PBE+D3(BJ) predicts that the (001) surface of rock-salt RbCl in Fm-3m (16.3 Å film) has an ionization potential of 6.03 eV.
DFT-PBEsol gives a (11-20)-oriented surface of InGaNAs in #160 (5.4 Å thick layer) an ionization potential of 4.70 eV.
DFT-r2SCAN gives a (100)-cut slab of KAlF4 (thickness ≈ 7 Å, indices referred to the ordered cell) an ionization potential of 9.50 eV.
DFT-PBEsol gives a (110)-oriented surface of VNbO4 in #109 (4.7 Å thick layer) an ionization potential of 5.08 eV.
DFT-PBE gives the (11-20) surface of AlGaN2 in P3m1 (6.3 Å film) an ionization potential of 5.84 eV.
DFT-PBE gives a (100)-oriented surface of YSc2Al2N5 in #12 (9.2 Å thick layer) an ionization potential of 5.00 eV.
PBE+D3(BJ) gives a freestanding sheet of SnPtS4 in #12 (3-layer) an ionization potential of 5.99 eV.
PBE0@PBE gives a (110)-oriented surface of rock-salt BaS (9.1 Å thick layer) an ionization potential of 4.96 eV. As measured, BaS (cubic, Fm-3m) has an ionisation energy of 4.9 eV (298 K, photoelectric threshold).
WC predicts that a (100)-oriented surface of anti-Ruddlesden–Popper Ca4As2O (4.5 Å thick layer) has an ionization potential of 2.81 eV.
r²SCAN+rVV10 gives a (010)-oriented surface of GeZrO4 in #65 (13.4 Å thick layer) an ionization potential of 7.68 eV.
HSE06@PBE gives a (010)-oriented surface of M'-YTaO4 in #13 (5.4 Å thick layer) an ionization potential of 8.90 eV.
DFT-PBE predicts that the (11-20) surface of SrMg2Bi2 in P-3m1 (9.7 Å film) has an ionization potential of 4.07 eV.
DFT-PBE predicts that the (11-20) surface of CdZn3O4 in P3m1 (6.7 Å film) has an ionization potential of 5.91 eV.
DFT-PBE gives a (010)-oriented surface of In3P2As in #44 (19.2 Å thick layer) an ionization potential of 5.01 eV.
HSE06@PBE predicts that a (100)-oriented surface of Li2AgSb in #63 (8.1 Å thick layer) has an ionization potential of 3.71 eV.
r²SCAN+D3(BJ) gives a (100)-oriented surface of Be2Cd3S4Te in #119 (7.7 Å thick layer) an ionization potential of 4.55 eV.
rSCAN gives a (001)-oriented surface of CdCl2 in #58 (7.8 Å thick layer) an ionization potential of 8.14 eV.
DFT-PBE gives a (11-20)-oriented surface of CuPt-ordered In2PAs in #160 (4.2 Å thick layer) an ionization potential of 5.34 eV.
HSE06@PBE gives the (11-20) surface of SrZn2N2 in P-3m1 (3.6 Å film) an ionization potential of 3.89 eV.
PBE+D3(BJ) gives a (0001)-oriented surface of InGaO3 in #148 (9.4 Å thick layer) an ionization potential of 6.53 eV.
DFT-HSE06 predicts that a sheet of epsilon-GaTe in P-6m2 (1 layer) has an ionization potential of 5.72 eV. As measured, GaTe (C2/m) has an ionisation energy of 4.95 eV.
DFT-r2SCAN predicts that the (111) surface of Li2O in Fm-3m (10.6 Å film) has an ionization potential of 4.13 eV.
revTPSS predicts that a sheet of Si2GeP3 (remark: doubtful: the result may have an error that comes from the set-up or the analysis) has an ionization potential of 5.75 eV.
DFT-PBEsol gives the (010) surface of Rb2S in Pnma (7.6 Å film) an ionization potential of 2.84 eV.